Simulation summary

Calculations on Co<sub>3</sub>Si<sub>2</sub> [R-3m, #166] with r2SCAN yield an a-axis length of 4.823 Å, a c-axis lattice parameter of 17.43 Å, a mass density of 6.611 g/cc and a mean NN distance of 2.308 Å.
With PBEsol, we obtain for SnPb3STe3 [Pmm2] an a-axis length of 4.424 Å, a b-axis length of 8.855 Å, a c-axis lattice parameter of 6.416 Å, a mass density of 7.631 g/cc, a mean NN distance of 2.975 Å and an average distance from Te to its 6 nearest neighbors of 3.189 Å.
Calculations on NbW [Cmmm, #65] (at 7.5 GPa) with r2SCAN yield an a-axis length of 3.186 Å, a b-axis length of 4.513 Å, a c-axis lattice parameter of 4.526 Å, a mass density of 14.12 g/cc, a mean NN distance of 2.762 Å and a shortest center-to-vertex distance in the Nb coordination polyhedron of 2.762 Å.
With r2SCAN, we obtain for Hf<sub>2</sub>Ge<sub>2</sub>SeS [P4mm, #99] an a-axis length of 3.662 Å, a c-axis lattice parameter of 8.105 Å, a mass density of 9.367 g/cc and a mean NN distance of 2.695 Å.